{"compound": "monoclinic La₄Pd₂Sn₅", "space_group": "No. 12", "system": "(110) slab, 12.9 Å thick", "method": "r²SCAN", "surface energy [J/m2]": 1.10}
{"compound": "tetragonal TaRh₂Al", "space_group": "No. 139", "system": "(100) slab, 6.1 Å thick", "method": "mBEEF", "surface energy [J/m2]": 2.49}